TiCl4 on hydroxylated monoclinic HfO2(001) with 7.6 bridging OH per nm², coverage 0.95 per nm², intact
functional: RPA@PBEsol//r²SCAN+rVV10
remark: not checked against measurements
adsorption energy (negative if bound): -1.92 eV

gaseous AsHMe2, name: dimethylarsine
functional: binary-encounter-Bethe (BEB) theory on Hartree-Fock orbitals with an ωB97M-V threshold
remark: not checked against measurements
maximum total electron-impact ionization cross section: 10.4 Å²
E(σ_max) for electron-impact ionization: 66 eV

one CO molecule on suspended single-layer h-BN with a tetravacancy (one N plus its three neighbors) whose 6 edge atoms are substituted with O
functional: rev-vdW-DF2 on r²SCAN+rVV10 geometries
remark: r2SCAN+rVV10 missed its lab check on the few such cases measured
energy of physisorption (negative if energetically favourable): -0.156 eV

perovskite SrHfO3 with 1 Ga for Hf and 1 interstitial H in 8 formula units, lowest arrangement found, stress-free, space group P1
functional: PBEsol
remark: not checked against measurements
lowest zone-center optical phonon frequency of the 41-atom cell without LO-TO splitting: 69 cm-1
highest long-wavelength optical phonon frequency (41-atom cell, no longitudinal-transverse splitting): 2948 cm-1